When the (012) surface of Na2Li2Ca8BiSb3O4 (Pmmm) is calculated with r²SCAN+rVV10, the surface energy σ is 1.00 J/m^2.
We ran r²SCAN on the (301) surface of La3Cu3Bi2Sb2 (I213) (remark: may be polar) and found that its surface energy σ is 1.01 J/m^2.
When the TiTa4N6(11-22) surface (P6322) is calculated with GGA-PBEsol, the surface energy σ is 2.51 J/m^2.
We ran r²SCAN+rVV10 on the Zr3TiO8(001) surface (P21) and found that its surface energy σ is 1.68 J/m^2.